Computed values

clean Ru(0001), reaction HfCl4 → HfCl3* + Cl* at a full inhibitor layer of CF3C2H4SH (bound by CF3C2H4SH → C3H4SF3* + ½ H2; 5.7 per nm²), 1.57 nm² cell | rev-vdW-DF2//r2SCAN+rVV10 (remark: not checked against measurements; an inhibitor lifts off the surface, over an unknown barrier; includes a rearrangement of the surface; the inhibitors move aside, over an unknown barrier; the top may be a constrained point on the way into the layer) | ΔE‡ relative to the separated reactants 3.01 eV | transition-state energy difference between the inhibited and uninhibited surfaces (inhibited − uninhibited, each at its best site) 5.34 eV
amorphous HfO2 with 6.7 OH per 100 Å² of surface, diethylzinc adsorbed, 1.19 nm² cell, gas at 10 Pa | transition-state theory on HSE06-D3(BJ)//r2SCAN+rVV10 (remark: not checked against measurements; one patch of a glass that a learned potential made) | log10 θeq of the intact molecule at 250 °C, neglecting reactions -2.5